Simulation summary

## Al1 As2 Ga2 P1 (#8)
r²SCAN results
lattice parameter along the a axis: 13.13 Å
lattice constant b: 3.959 Å
length of lattice vector c: 5.599 Å
calculated density: 4.380 g/cm^3
mean nearest-neighbour distance: 2.396 Å
average distance between Ga and its 4 nearest neighbours: 2.424 Å

## Cd1 N2 Si1 (#122), -0.75% biaxial strain in the (001) plane
r²SCAN results
lattice parameter along the a axis: 4.776 Å
length of lattice vector c: 8.249 Å
calculated density: 5.949 g/cm^3
mean nearest-neighbour distance: 1.878 Å
minimum first-shell distance around N: 1.745 Å
maximum distance from N to its first-shell neighbors: 1.745 Å

## Cd1 Pt2 Y2 (#12)
r²SCAN results
lattice parameter along the a axis: 7.423 Å
lattice constant b: 8.151 Å
length of lattice vector c: 4.544 Å
calculated density: 10.40 g/cm^3
mean nearest-neighbour distance: 2.782 Å
average distance between Y and its 15 nearest neighbours: 3.339 Å

## Ag1 Ca1 Sb1 (#186)
r²SCAN results
lattice parameter along the a axis: 4.737 Å
length of lattice vector c: 7.739 Å
calculated density: 5.956 g/cm^3
mean nearest-neighbour distance: 2.921 Å